First-principles data

r2SCAN+rVV10 run on K2LiPS4 in Fddd finished: hole mass (along b) = 1.1 m_e, hole mass (along a) = 1.3 m_e, hole mass (along c) = 5.3 m_e
DFT-r2SCAN run on Zn4Cu3Ti in P4/mmm, no. 123 finished: formation energy = -0.11 eV/atom
r2SCAN+U run on MnMg2K3F9 in P-3m1, no. 164 finished: energy above hull = 1 meV/atom, density = 3.27 g/cm³
DFT-r2SCAN run on Pt3CaGe in P4mm, no. 99 finished: interband ε2 (3 eV) = 12, interband ε2 (5 eV) = 4.7
DFT-r2SCAN run on InGaSn5 in P4/mmm finished: states at the Fermi level per eV per atom of its element (In 5s) = 0.13, states at the Fermi level per eV per atom of its element (In 5p) = 0.30, states at the Fermi level per eV per atom of its element (Ga 4s) = 0.11, states at the Fermi level per eV per atom of its element (Ga 4p) = 0.25, states at the Fermi level per eV per atom of its element (Sn 5s) = 0.090, states at the Fermi level per eV per atom of its element (Sn 5p) = 0.42
GW (G₀W₀@r2SCAN) run on AgAsSe3F6 in C2/m, no. 12 finished: calculated band gap = 3.53 eV
DFT-r2SCAN run on PtMg2BaGe in I4mm, no. 107 finished: wavelength (dip in reflectance) = 440 nm, reflectance (dip in reflectance) = 49 %
DFT-r2SCAN run on ThMgPd2Ge2 in P-3m1 finished: formation energy = -0.78 eV/atom
DFT-r2SCAN run on Cu2AcLiSb2 in P-3m1, no. 164 finished: states at Fermi level with spin-orbit coupling = 0.08 per eV per atom
DFT-r2SCAN run on IrNbCa in P4/nmm, no. 129 finished: permittivity at 633 nm (ε1) = 7.3, permittivity at 633 nm (ε2) = 13
DFT-r2SCAN run on Ni2Sc5Ge in I4/mcm, no. 140 finished: electrons per atom (filled shells, Sc 3d) = 1.9, band centre from the Fermi level (filled shells, Sc 3d) = -1.62 eV, electrons per atom (filled shells, Ni 3d) = 8.9, band centre from the Fermi level (filled shells, Ni 3d) = -2.18 eV, electrons per atom (filled shells, Ge 4s) = 1.5, band centre from the Fermi level (filled shells, Ge 4s) = -8.71 eV
r2SCAN+rVV10 run on Th2AcCs3Te6 in C2/m, no. 12 finished: formation energy = -1.51 eV/atom